Calculated properties

| crystal | symmetry | functional | formation energy [eV/atom] |
|---|---|---|---|
| Li3Pd2Tl | P4/mmm | GGA-PBE | -0.35 |
| RuIrP | F-43m | r²SCAN | -0.43 |